* amorphous SiO2 with 4.1 OH/nm², reaction [C2H3O2]* + RuCp2 → C5H5* + [C2H3O2]Ru(C5H5) (RuCp2 = bis(cyclopentadienyl)ruthenium) at a full inhibitor layer of acetic acid (bound by AcOH + OH* → C2H3O2* + H2O; 3.4 per nm²), less one molecule per cell,, 1.45 nm² supercell: HSE06-D3(BJ)//r²SCAN+rVV10 (remark: not checked against measurements; from a constrained structure, not a true saddle; one patch of a glass that a learned potential made; the slab has a lower form) transition-state energy (relative to the separated reactants) 2.58 eV, activation barrier (from the adsorbed state) 3.27 eV